DFT results

r2SCAN on HSE06 geometries predicts that the Sn_Si-Te_Si associate in diamond cubic Si (charge +1, spin 1/2, about C3v symmetry, nucleus: Si with 4 Si at 2.35 to 2.36 Å, 5.76 Å from the atom with the most spin, mean of 6 alike) (remark: probably depends on the cell's size; the isotropic part lacks core polarization) has an isotropic ²⁹Si hyperfine coupling a of -19.0 MHz and an axial ²⁹Si hyperfine coupling b (A∥ = a + 2b) of -0.39 MHz.

r2SCAN on HSE06 geometries gives Ca on Si's site in 4H-SiC (P63mc) (4H polytype, charge -1, spin 1/2, on the quasi-cubic site of Si, about Cs symmetry, nucleus: Si with 4 C at 1.87 to 1.89 Å, 3.21 Å from the atom with the most spin) (remark: rough, as it's sensitive to the k-mesh; the isotropic part lacks core polarization) an isotropic ²⁹Si hyperfine coupling a of -5.02 MHz and an axial ²⁹Si hyperfine coupling b (A∥ = a + 2b) of -0.74 MHz.

PBEsol on HSE06 geometries predicts that the P_Si-H_i associate in hafnon (HfSiO4) (charge -1, spin 1/2, about C1 symmetry, nucleus: Si with 4 O at 1.63 to 1.64 Å, 3.32 Å from the atom with the most spin) (remark: this charge is never the stable one; the isotropic part lacks core polarization) has an isotropic ²⁹Si hyperfine coupling a of -0.27 MHz and an axial ²⁹Si hyperfine coupling b (A∥ = a + 2b) of -1.27 MHz.

PBEsol on HSE06 geometries predicts that Li on Ga's site next to Si on Ga's site in β-Ga2O3 (C2/m) (charge 0, spin 1/2, on the Ga site with 4 O at a mean 1.84 Å and the Ga site with 4 O at a mean 1.84 Å, about C1 symmetry, nucleus: Si with 4 O at 1.60 to 1.67 Å, part of the defect, 4.64 Å from the atom with the most spin) (remark: the isotropic part lacks core polarization) has an isotropic ²⁹Si hyperfine coupling a of 0.11 MHz and an axial ²⁹Si hyperfine coupling b (A∥ = a + 2b) of -0.11 MHz.

PBEsol on HSE06 geometries gives the B_Si-P_Si associate in sinoite (Si2N2O) (charge -1, spin 1/2, about C1 symmetry, nucleus: Si with 1 O at 1.63 Å and 3 N at 1.71 to 1.74 Å, 3.16 Å from the atom with the most spin) (remark: this charge is never the stable one; the isotropic part lacks core polarization) an isotropic ²⁹Si hyperfine coupling a of -69.5 MHz and an axial ²⁹Si hyperfine coupling b (A∥ = a + 2b) of -3.63 MHz.

DFT-HSE06 predicts that the Si_Ga-V_P associate in zinc-blende GaP (charge -1, spin 1/2, about C1 symmetry, nucleus: Si with 3 P at 2.32 to 2.36 Å, part of the defect, 3.49 Å from the atom with the most spin) (remark: a lower, rearranged state exists; the isotropic part lacks core polarization) has an isotropic ²⁹Si hyperfine coupling a of -101 MHz and an axial ²⁹Si hyperfine coupling b (A∥ = a + 2b) of -4.47 MHz.

DD-PBE0 on HSE06 geometries predicts that the C_N-Mg_Si associate in β-Si3N4 (charge 0, spin 1/2, on the N site with 3 Si at a mean 1.73 Å, about C1 symmetry, nucleus: Si with 3 N at 1.71 to 1.73 Å and 1 C at 1.91 Å, 1.91 Å from the atom with the most spin, the higher in isotropic coupling's size of 2 such) (remark: the isotropic part lacks core polarization) has an isotropic ²⁹Si hyperfine coupling a of 30.2 MHz and an axial ²⁹Si hyperfine coupling b (A∥ = a + 2b) of -1.95 MHz.

PBEsol on HSE06 geometries predicts that Nb_Si in zinc-blende Si0.5Ge0.5 (an ordered alloy, charge 0, spin 1/2, about D2d symmetry, nucleus: Si with 4 Ge at 2.39 to 2.40 Å, 7.85 Å from the atom with the most spin, mean of 8 alike) (remark: the isotropic part lacks core polarization) has an isotropic ²⁹Si hyperfine coupling a of -2.29 MHz and an axial ²⁹Si hyperfine coupling b (A∥ = a + 2b) of 0.12 MHz.

PBEsol on HSE06 geometries gives Mg on Si's site next to Sn on Si's site in α-quartz SiO2 (P3221) (charge -1, spin 1/2, about C1 symmetry, nucleus: Si with 4 O at 1.61 to 1.62 Å, 5.42 Å from the atom with the most spin) (remark: HSE06, which gave the structure, may spread the hole too far; the isotropic part lacks core polarization) an isotropic ²⁹Si hyperfine coupling a of 1.09 MHz and an axial ²⁹Si hyperfine coupling b (A∥ = a + 2b) of -0.25 MHz.

r2SCAN on HSE06 geometries predicts that the C_O-Si_Hf associate in polar orthorhombic HfO2 (#29) (charge -1, spin 1/2, on the O site with 4 Hf at a mean 2.18 Å, about C1 symmetry, nucleus: Si with 3 O at 1.68 to 1.74 Å and 1 C at 1.86 Å, part of the defect, 1.86 Å from the atom with the most spin) (remark: this charge is never the stable one; the electron may be partly the host's own; the isotropic part lacks core polarization) has an isotropic ²⁹Si hyperfine coupling a of 42.9 MHz and an axial ²⁹Si hyperfine coupling b (A∥ = a + 2b) of -1.14 MHz.

PBEsol on HSE06 geometries predicts that the F_O-Y_Zr associate in zircon-type ZrSiO4 (charge +1, spin 1/2, about C1 symmetry, nucleus: Si with 4 O at 1.62 to 1.66 Å, 3.03 Å from the atom with the most spin) (remark: the isotropic part lacks core polarization) has an isotropic ²⁹Si hyperfine coupling a of 9.60 MHz and an axial ²⁹Si hyperfine coupling b (A∥ = a + 2b) of -0.37 MHz.

PBEsol on HSE06 geometries gives the Si_Zr-Si_Zr associate in monoclinic ZrO2 (charge +1, spin 1/2, about C1 symmetry, nucleus: Si with 6 O at 1.77 to 1.90 Å, part of the defect, 5.01 Å from the atom with the most spin) (remark: the isotropic part lacks core polarization) an isotropic ²⁹Si hyperfine coupling a of -0.11 MHz and an axial ²⁹Si hyperfine coupling b (A∥ = a + 2b) of -0.23 MHz.

PBEsol on HSE06 geometries gives the Si_Hf-O_i associate in ordered Hf0.5Zr0.5O2 (#7) (polar orthorhombic phase, Hf and Zr in alternate (001) planes, charge +1, spin 1/2, about C1 symmetry, nucleus: Si with 6 O at 1.73 to 1.88 Å, part of the defect, 1.83 Å from the atom with the most spin) (remark: this charge is never the stable one; the isotropic part lacks core polarization) an isotropic ²⁹Si hyperfine coupling a of 14.2 MHz and an axial ²⁹Si hyperfine coupling b (A∥ = a + 2b) of -0.58 MHz.